Computed values

We ran DD-r2SCAN on Cr_Si in sinoite (disilicon dinitride oxide) (net spin 3 μB at charge -1 and 4 μB at charge -2) (remark: such values missed their lab check) and found that its emission width at 0 K (electron capture at charge -1) is 0.62 eV and its emission width at 0 K (hole capture at charge -2) is 0.63 eV.
When the reaction HCN* → CN* + H* on Ir(100) is calculated with RPBE//rev-vdW-DF2, the activation barrier from the adsorbed reactant is 0.75 eV and the energy of the transition state relative to the gas-phase reactant is -0.74 eV.